Calculations on Al substituting for Hf paired with Ca substituting for Hf in m-hafnium oxide with HSE06 hybrid DFT yield a metastable charge-state transition level (2-/3-) referenced to the VBM of 1.80 eV and a metastable charge-state transition level (2-/3-) under the CBM of 3.89 eV.
Calculations on Mg substituting for Zr paired with the H interstitial in baddeleyite (zirconia) with r2SCAN meta-GGA yield a metastable charge-state transition level (0/-) referenced to the VBM of 0.09 eV.
With PBE0, we obtain for Al substituting for Zr paired with Mg substituting for Hf in HZO [Pc, monoclinic] (an ordered alloy) (remark: Al_Zr–Mg_Hf can rearrange into a lower defect) a metastable charge-state transition level (2-/3-) referenced to the VBM of 1.89 eV.